* K2AlInTe4 (space group I-42m): GGA-PBEsol E_form -0.71 eV per atom
* orthorhombic PbO: r²SCAN (remark: doubtful: it includes the strain energy of another functional's geometry) E_form -1.33 eV per atom; vs lab value: formation enthalpy -218.1 kJ/mol (massicot, 298.15 K)